Simulation summary

compound	symmetry	system	functional	work function [eV]
orthorhombic SnInZr	Cmcm, orthorhombic	(0 0 1)-oriented surface, 6.2 Å thick	DFT (r2SCAN)	4.00